Computed values

formula & space group & case & functional & nearest Br–Al separation [Å] & nearest Br–Ti separation [Å] & nearest Br–N separation [Å] & Br–vacancy distance (vacancy on the nearest ideal N site) [Å] \\
\hline
TiAlN2 & I41/amd & interstitial Br, most stable site, Br takes a site of N and pushes that atom out, Br next to 3 Al and 3 Ti and 8 N, host N displaced off the lattice sites & DFT-r2SCAN & 2.31 & 2.36 & 2.82 & 0.09 \\